{"compound": "In2O6ScY", "space_group": "R3, No. 146", "method": "DFT-LDA", "electron effective mass [mₑ]": 0.33}
{"compound": "K2TaNbO6", "space_group": "R3m", "system": "at 6 GPa", "method": "DFT (PBE)", "electron effective mass [mₑ]": 0.46}